Calculated properties

Calculations on RbPbBr3 [Pnma] with MACE-MPA-0 (machine-learned potential) yield an energy of formation of -1.45 eV/atom.
Calculations on Cd6Be2Se5Te3 [P3m1] with SCAN (remark: doubtful: it includes the strain energy of another functional's geometry) yield an energy of formation of -0.55 eV/atom.
With rSCAN, we obtain for BaGeTe2 [R-3m] (remark: doubtful: it includes the strain energy of another functional's geometry) an energy of formation of -0.90 eV/atom.
Calculations on Mg4MoTeO10 [Amm2] with DFT (PBEsol) yield an energy of formation of -2.16 eV/atom.
Calculations on HfCuSn [P-6m2] with DFT (PBEsol) yield an energy of formation of -0.29 eV/atom.
With RPA@PBEsol, we obtain for FeNi5 [P-62m] (remark: doubtful: it includes the strain energy of another functional's geometry) an energy of formation of -0.05 eV/atom.
With DFT (r2SCAN), we obtain for Zr2CoGe [P21/m] an energy of formation of -0.60 eV/atom.
Calculations on V3Ag [Cmmm] with vdW-DF3-opt1 yield an energy of formation of 0.14 eV/atom.
Calculations on ordered Mg0.5Zn1.5Pt [P6/mmm] with DFT (PBEsol) yield an energy of formation of -0.47 eV/atom.
Calculations on CdIn2Te2Se2 [C2] with DFT (r2SCAN) yield an energy of formation of -0.61 eV/atom.
With PET-OMat-S (machine-learned potential), we obtain for GeSb2Se2Te2 [R-3m] an energy of formation of -0.04 eV/atom.
With hybrid DFT (HSE06), we obtain for CoMoN2 [P63mc] an energy of formation of -0.35 eV/atom.